Computed values

Lu3Ni8Al (P63/mmc, No. 194), r2SCAN-relaxed structure by r²SCAN => a-axis ρ₀λ figure of merit in the constant-mean-free-path approximation 24.5 ×10⁻¹⁶ Ω m², resistivity–mean free path product for transport along c, constant-λ approximation 12.7 ×10⁻¹⁶ Ω m², ρ·λ (constant-MFP model, with ρ taken as 3/Tr σ) 18.7 ×10⁻¹⁶ Ω m²
amorphous In-Ga oxide (In:Ga = 1:5), O atom (bonded to 2 In and 1 Ga; 3.62 Å from the defect) at interstitial H (charge +1; as a hydroxyl; nearest metals Ga at 2.4 Å, Ga at 2.5 Å, In at 2.7 Å, Ga at 2.8 Å and Ga at 3.0 Å) by r²SCAN (remark: such values missed their lab check; a learned potential made the glass) => C_Q (e²qQ/h) of ¹⁷O 5.91 MHz, asymmetry η_Q of the quadrupole coupling tensor 0.51
gaseous AlFCl2, name: dichlorofluoroaluminium by binary-encounter-Bethe (BEB) theory on Hartree-Fock orbitals with an ωB97M-V threshold (remark: not checked against measurements) => Maxwellian EII rate coefficient at kT_e = 2 eV 8.4e-17 m³/s, Maxwellian EII rate coefficient at kT_e = 3 eV 1e-15 m³/s, Maxwellian EII rate coefficient at kT_e = 5 eV 8.9e-15 m³/s, Maxwellian EII rate coefficient at kT_e = 10 eV 5.5e-14 m³/s
H-transfer step from adsorbed BHCl2 to the Co(0001) surface, BHCl2* → BCl2* + H* by rev-vdW-DF2 (remark: not checked against measurements) => energy change of the surface reaction, each species adsorbed on its own 0.15 eV
gas-phase dissociation MeCpH → MeCp + H, parent molecule: 1-methylcyclopentadiene by CCSD(T)//ωB97X-D3(BJ) (remark: not checked against measurements) => 0 K bond dissociation energy 3.45 eV
surface reaction NH3(ads) + O(ads) → NH2(ads) + OH(ads) on Ni/Si-terminated NiSi(111) by harmonic transition-state theory on optB88-vdW//rev-vdW-DF2 (remark: the same calculation in rev-vdW-DF2 missed its lab check on barriers) => 200 °C forward rate constant per site at unit coverages, log10(k/s⁻¹) 6.9, 300 °C forward rate constant per site at unit coverages, log10(k/s⁻¹) 7.8, 400 °C forward rate constant per site at unit coverages, log10(k/s⁻¹) 8.4, log10 of the reverse rate coefficient in s⁻¹ per surface site at 300 °C, for unit coverages of the reacting species 5.8
dissociation of adsorbed Al(C2H5)2Cl into adsorbed Al(C2H5)2 and Cl on the Al/Sc-terminated Al3Sc(111) surface by harmonic transition-state theory on RPBE//rev-vdW-DF2 (remark: no saddle was found on the path) => log10 k_fwd (s⁻¹) at 200 °C 11.1, log10 k_fwd (s⁻¹) at 300 °C 11.5, log10 k_fwd (s⁻¹) at 400 °C 11.8, log10 of the reverse rate coefficient in s⁻¹ per surface site at 300 °C, for unit coverages of the reacting species 10.7, common logarithm of the reaction probability per molecule striking the surface from the gas at 300 °C -2.0
gaseous Sn(OiPr)2 by ωB97M-V//PBE0-D3(BJ) => multiplicity (2S + 1) of the ground state 1
alpha-quartz silica (P3221, No. 154), Sn substitutional on Si next to a vacancy on the O sublattice, charge -1, spin 1/2, about C1 symmetry, nucleus: O with 2 Si at 1.60 to 1.64 Å, 3.5 Å from the atom with the most spin by HSE => principal component of A(¹⁷O) with the smallest absolute value -30.1 MHz, ¹⁷O principal hyperfine coupling constant (middle by magnitude) -30.4 MHz, principal component of A(¹⁷O) with the largest absolute value -36.7 MHz, core-polarization contribution to the ¹⁷O isotropic hyperfine coupling constant 0.68 MHz
MgCl2(10-14), reaction Mg(acac)* + Cl* → Mg vacancy + MgCl(acac)(g) at a top Mg atom (originally bonded to 5 Cl), 1.56 nm² cell by HSE06-D3(BJ)//r2SCAN+rVV10 (remark: not checked against measurements) => ΔE_des of the etch product 2.90 eV
N2H4 adsorbate on Rh(111) precovered with acetylacetonate (acac) at an areal density of 1.3 nm⁻², 1.57 nm² cell, acac: acetylacetonate by rev-vdW-DF2 => net adsorbate charge (Bader partitioning of the electron density) 0.32 e, adsorbate-induced work function change -0.64 eV, harmonic ν_max of the adsorbate 3396 cm^-1
amorphous Al2O3 with 7.2 OH per nm², surface Al atom (bonded to 5 O, and to N of the adsorbate; 1.9 Å below the adsorbate-free surface's top heavy atom) beside intact adsorbed HNEtMe, coverage 0.90 per nm² by r2SCAN on r2SCAN+rVV10 geometries (remark: one small patch, and a learned potential made the glass; the surface is metastable, as it has a lower form) => Bader effective charge of aluminum in the ground state 2.51 e, Al Bader charge (core-hole state, incl. hole charge) 2.93 e